{"formula": "clean InP(110)", "case": "In atom (in C2H6In; bonded to 2 C, and to 2 P of the surface) of the adsorbed product of the step InMe3 → InMe2* + Me*, 0.68 nm⁻² coverage", "xc": "PBEsol ΔSCF on r2SCAN+rVV10 geometries", "remark": "not checked against measurements; the product may have lower forms", "In 3d5/2 BE shift (ref. In with 3 C neighbors in InMe3 gas) [eV]": -1.23}